Simulation summary

When the Ti-on-Ni substitutional defect at a CsCl-type NiAl Σ5 (310)[001] symmetric tilt CSL boundary (boundary loaded with 3.86 solute atoms per nm²) is calculated with LAK + Landauer transport (remark: the same calculation in r2SCAN missed its lab check on pure metals' clean boundaries; may not be converged), the specific resistance added to the clean boundary's is 0.554 fΩ m², the specific resistance is 1.15 fΩ m², the mean electron reflection probability is 53.4 % and the Landauer conductance per area is 0.4650 ×10¹⁵ S/m².